| formula | symmetry | case | functional | remark | result |
|---|---|---|---|---|---|
| an isolated pair of neutral P and Au atoms | - | lowest electronic state found, spin-unrestricted | scalar-relativistic r2SCAN | - | expectation value of the S² operator with the atoms 0.25 Å apart 0.00; expectation value of the S² operator with the atoms 0.3 Å apart 0.00; expectation value of the S² operator with the atoms 0.35 Å apart 0.00; expectation value of the S² operator with the atoms 0.4 Å apart 0.00; expectation value of the S² operator with the atoms 0.45 Å apart 0.00; expectation value of the S² operator with the atoms 0.5 Å apart 0.00 |
| indium(III) antimonide | No. 216 | (110) cleavage, separated between two adjacent mixed In–Sb layers, originally 2.32 Å apart | r2SCAN meta-GGA | on a k-mesh that may miss the band edges | computed bandgap at a rigid opening displacement of 1.05 Å 0.07 eV; computed bandgap at a rigid opening displacement of 1.4 Å 0.08 eV; computed bandgap at a rigid opening displacement of 1.9 Å 0.11 eV; computed bandgap at a rigid opening displacement of 2.6 Å 0.17 eV; computed bandgap at a rigid opening displacement of 3.6 Å 0.25 eV |